Computed values

Q: What does r2SCAN give for Ru on a Ni site at the Σ9 (221)[1-10] symmetric tilt grain boundary of CsCl-structured NiAl (area per solute atom of 0.74 nm²) (remark: not checked against measurements)?
A: The impurity segregation energy at the most favourable site with respect to a substitutional lattice site in bulk NiAl (negative = exothermic) is 0.07 eV.